Computed values

When thermal ALD of Co on Co(0001) from Co(Me-amd)2, then NH3 (doses: 10 Pa for 2 s then 100 Pa for 10 s, with 5 s purges, Me-amd: N,N'-dimethylacetamidinate) is calculated with a mean-field microkinetic model on r2SCAN+rVV10//rev-vdW-DF2 (worse than guessing on published processes) (remark: this model missed its lab check; the model has no sink for the precursor's carbon, so any that stays limits growth; the precursor may be bound too weakly, as this method favours another spin; saturation is unsure, as dense layers rebuild the surface), the lowest temperature of the ALD window (scanned from 50 to 400 °C) is 375 °C.